First-principles data

formula  space group  system  theory  result
Al2Sc3BN6  P3m1, trigonal  -  vdW-DF-C09  computed Eg (direct) 2.654 eV
GaNaSeTe  R3m, rhombohedral  keeping the InGaSeTe lattice  PBE+D3(BJ)  electronic DOS in a window of about ±0.2 eV centered on the Fermi energy 0.715 states/eV per atom; Fermi velocity averaged over the Fermi surface 2.409 10⁵ m/s